Calculated properties

trigonal ordered InP₀.₅Sb₀.₅ (P3m1) was studied in PET-MAD-S 1.6 (machine-learned potential), where its frequency of the lowest Γ-point optical mode (negative values denote imaginary frequencies) equals 20.12 cm⁻¹.
ZnSnSe3 (R-3) was studied in MACE-MPA-0 (machine-learned potential), where its frequency of the lowest Γ-point optical mode (negative values denote imaginary frequencies) equals 49.93 cm⁻¹.
Within SevenNet-l3i5 (machine-learned potential), tetragonal TiFe₂AlO₆ (P4/mmm) is found to have a frequency of the lowest Γ-point optical mode (negative values denote imaginary frequencies) of -338.4 cm⁻¹.
Within MACE-MPA-0 (machine-learned potential), orthorhombic WIr₂Co (Ama2) is found to have a frequency of the lowest Γ-point optical mode (negative values denote imaginary frequencies) of 90.28 cm⁻¹.
triclinic MgGa₂S₂Se₂ (P1) was studied in DFT (PBEsol), where its frequency of the lowest Γ-point optical mode (negative values denote imaginary frequencies) equals 86.91 cm⁻¹.
Within PET-MAD-S 1.6+D3(BJ) (machine-learned potential), trigonal Sn₃PtS₈ (P3̄m1) is found to have a frequency of the lowest Γ-point optical mode (negative values denote imaginary frequencies) of 20.41 cm⁻¹.
triclinic C₃₄H₂₀F₄O₂ (P1̄) was studied in PET-MAD-S 1.6+D3(BJ) (machine-learned potential), where its frequency of the lowest Γ-point optical mode (negative values denote imaginary frequencies) equals 46.56 cm⁻¹.
orthorhombic Rb₃AgNa₂Li₂Te₄ (Fmm2) was studied in PET-OMat-S (machine-learned potential), where its frequency of the lowest Γ-point optical mode (negative values denote imaginary frequencies) equals -52.57 cm⁻¹.
trigonal NaAlS₂ (P3̄m1) was studied in SevenNet-0+D3(BJ) (machine-learned potential), where its frequency of the lowest Γ-point optical mode (negative values denote imaginary frequencies) equals 127.1 cm⁻¹.
Within DFT (r2SCAN), cubic MoPd₁₂ (Im3̄) is found to have a frequency of the lowest Γ-point optical mode (negative values denote imaginary frequencies) of 76.33 cm⁻¹.
Within PET-OMat-S (machine-learned potential), tetragonal CaPb₄S₅ (I4/m) is found to have a frequency of the lowest Γ-point optical mode (negative values denote imaginary frequencies) of 47.74 cm⁻¹.
Within MACE-MPA-0 (machine-learned potential), orthorhombic Mg₂PtSn (Cmc2₁) is found to have a frequency of the lowest Γ-point optical mode (negative values denote imaginary frequencies) of 53.60 cm⁻¹.
PtCu3Al4 (P4/mmm) was studied in EAM (force field) (remark: doubtful: it relaxed to a cell whose proportions differ from the given one's by over 8%), where its frequency of the lowest Γ-point optical mode (negative values denote imaginary frequencies) equals 65.32 cm⁻¹.
rhombohedral IrAsF₆ (R3̄) was studied in SevenNet-0 (machine-learned potential), where its frequency of the lowest Γ-point optical mode (negative values denote imaginary frequencies) equals -120.0 cm⁻¹.
Within EAM (force field), rhombohedral CoAl₆ (R3̄m) is found to have a frequency of the lowest Γ-point optical mode (negative values denote imaginary frequencies) of 55.42 cm⁻¹.
tetragonal Sr₂SnGeP₄ (I4̄) was studied in DFT (PBEsol), where its frequency of the lowest Γ-point optical mode (negative values denote imaginary frequencies) equals 56.65 cm⁻¹.